ordered Sn0.5Ge0.5Se [P2_1/m]; r2SCAN0 (remark: doubtful: it includes the strain energy of another functional's geometry); ΔE relative to the P21/c configuration: 9.843 meV/atom
MgCaO4 [R-3], P-1 order with 50% unlike pairs; DFT-LDA (remark: doubtful: it includes the strain energy of another functional's geometry); ΔE relative to the P21/c configuration: 27.77 meV/atom
PdIrHf2Si2 [Pmc2_1]; PET-OMat-S (machine-learned potential); ΔE relative to the P21/c configuration: 8.318 meV/atom